Computed values

compound & system & functional & remark & result \\
\hline
otherwise H-covered 4H-SiC(000-1) with bilayer steps & reaction H(g) + Cl* → HCl(g) (abstraction by a radical) at a surface Si atom at a step's edge, a neighbouring Si bears H, 2.62 nm² cell & rev-vdW-DF2//r2SCAN+rVV10 & r2SCAN+rVV10 missed its lab check on barriers & energy barrier measured from the adsorbed state 0.29 eV; transition-state energy relative to the separated reactants 0.19 eV; Ea,rev (from adsorbed products) 0.28 eV; overall barrier height, largest energy difference between any state and a later, higher one, counting desorption 0.29 eV \\
the reaction SiCl2CH3* → CH3* + SiCl2* on Si-terminated ZrSi2(021) (axes c < a < b) & - & harmonic transition-state theory on r2SCAN+rVV10//rev-vdW-DF2 & the same calculation in rev-vdW-DF2 missed its lab check on barriers & log₁₀ of the forward rate constant kf (s⁻¹) at 200 °C -5.3; log₁₀ of the forward rate constant kf (s⁻¹) at 300 °C -2.2; log₁₀ of the forward rate constant kf (s⁻¹) at 400 °C -0.1; log10 of the reverse rate constant in s⁻¹ at 300 °C, per site at unit coverages -5.2 \\
the gas-phase dissociative electron attachment e⁻ + SiMe3(CH2Ph) → SiMe3 + CH2Ph⁻ & - & B2GP-PLYP-D3(BJ)//ωB97X-D3(BJ) & not checked against measurements & thermochemical threshold at 0 K 2.58 eV \\
gaseous AlMe(NMe2)2 & - & PBE0-D3(BJ) & - & distance from the central Al to the ligand C atom 1.952 Å; distance from the central Al to the ligand N atom 1.782 Å; intrinsic atomic orbital charge on the central Al 1.16 e; q_Bader(Al), central atom 2.38 e \\